Computed values

## amorphous In-Ga-Zn-O (In:Ga:Zn = 1:1:2), O atom (neighbours Ga at 1.83 Å (which has 4 O), Zn at 1.94 Å (4 O), Zn at 1.94 Å (5 O)), sample 4, generated by quenching, no defect introduced, smeared by 1 eV, energy axis anchored to the peak position measured for ZnO
r²SCAN with half a core hole results
remark: not checked against measurements; a learned potential made the glass
O K-edge XAS peak cross-section (1st of 2 peaks): 1.06 Mb
O K-edge absorption cross section at the 2nd of 2 peaks: 1.11 Mb

## the second intermediate in the aqueous cleavage of the In-P bond of InCl2(H2O)-PH2 (a cluster model of InP) by HF, 3 further explicit waters, etchant at 1 mol/L, a path on which the metal first binds the new group; at this point: with the bond whole and a new group other than water on the metal
B3LYP-D4/C-PCM results
distance between the central In and the leaving P: 2.686 Å
In–F distance to the incoming group: 2.094 Å
angle between the newly bound group and the leaving group at the reaction center: 169 °

## an O vacancy in a stack of amorphous HfO2 and amorphous SiO2 between TiN(001) electrodes with 1.7 more O per nm², 2.0 Å from the electrode's outer plane at interface 2 (with the amorphous SiO2), at a site bonded to 1 Si + 1 Ti, 8.6×10¹³ per cm²
DFT (r2SCAN) results
remark: one site in one model
change in the electrode's Bader electron count caused by the defect: 0.22
closest Si···Ti contact across the vacant site: 2.87 Å

## loss of one H atom from adsorbed COOH to the Rh(211) surface, leaving CO₂* and H*
rev-vdW-DF2 results
remark: not checked against measurements
surface reaction energy ΔE, each adsorbate in its own cell: -0.23 eV

## NH₂ adlayer on Si-terminated RhSi(011), MnP structure type, axes chosen so that b < a < c, surface cell area 1.58 nm²
r²SCAN+rVV10//rev-vdW-DF2 results
remark: not checked against measurements; the surface itself rearranges
integral formation energy per adsorbate at 7.6 nm⁻², NH₃(g)/H₂(g) references: -0.63 eV
integral formation energy per adsorbate at 10.1 nm⁻², NH₃(g)/H₂(g) references: -0.43 eV
integral formation energy per adsorbate at 12.6 nm⁻², NH₃(g)/H₂(g) references: -0.27 eV
integral formation energy per adsorbate at 13.3 nm⁻², NH₃(g)/H₂(g) references: -0.23 eV

## indium zinc oxide (amorphous, 5 In per 1 Zn), O atom (bonded to 2 In and 1 Zn at 1.91 to 2.10 Å), defect-free, melt-quenched sample 1
r²SCAN with semicore states results
remark: such values missed their lab check; a learned potential made the glass
electric quadrupole coupling constant C_Q of the O-17 nucleus: 4.05 MHz

## gaseous PH2(OH)⁺, doublet, cation of: hydroxyphosphine
ωB97X-D3(BJ) results
zero-point energy: 0.859 eV
lowest harmonic vibrational frequency: 407 1/cm
highest harmonic frequency: 3757 1/cm

## gas-phase reaction Mo(CO)5 + Si(NH2)4 → MoH(NHSi(NH2)3)(CO)5, second reactant: a molecular model of an amino group; surface modeled: silicon nitride
r²SCAN-D4//ωB97X-D3(BJ) results
remark: not checked against measurements
enthalpic barrier at 298 K from infinitely separated reactants along the singlet reaction path: 88.5 kJ/mol

## dissociative electron attachment to gas-phase TaF₂(NH₂) forming NH₂⁻ and TaF₂
r²SCAN-D4//ωB97X-D3(BJ) results
remark: not checked against measurements; a ground state's spin is unsure
0 K thermochemical threshold energy: 3.75 eV

## native copper oxide modeled as Cu₂O(100) with 5.6 bridging OH nm⁻², MoCl5 adsorbed on a full inhibitor layer of acetylacetone (enol) (bound by Hacac + OH* → C5H7O2* + H2O; 2.8 per nm²), less one molecule per cell,, 1.43 nm² supercell
transition-state theory on r²SCAN+rVV10 results
remark: not checked against measurements; with estimated vibrations
activation energy of non-dissociative desorption at 400 °C (Arrhenius): 2.71 eV
base-10 logarithm of the Arrhenius A factor for non-dissociative desorption in s⁻¹ at 400 °C: 16.9
lg(k_des/s⁻¹), molecular desorption, T = 250 °C: -9.2
lg(k_des/s⁻¹), molecular desorption, T = 400 °C: -3.3
lg(k_des/s⁻¹), molecular desorption, T = 550 °C: 0.3

## 3C-silicon carbide in F-43m, Sr_Si, chemical potentials referenced to the elemental phases
rev-vdW-DF2 with HSE06 band edges results
remark: not converged with the cell's size; not checked against measurements
formation energy for EF in the middle of the band gap: 7.65 eV
most stable charge state with the Fermi level at midgap: 0.00 e

## Mo native oxide, modeled as a-MoO₃ with 4.1 OH/nm², reaction [C4H9O3P]H* + HfCl4 → [C4H9O3P]HfCl3* + HCl at a full inhibitor layer of butylphosphonic acid (bound by BuPO3H2 + OH* → PC4H10O3* + H2O; 3.4 per nm²), 1.46 nm² supercell
ωB97M-V//r²SCAN+rVV10 results
remark: not checked against measurements; a chelated product may be lower; one patch of a glass that a learned potential made
ΔEr for forming the adsorbed products from the non-interacting reactants: -1.54 eV
overall energy change of reaction from isolated reactants to isolated products: -1.31 eV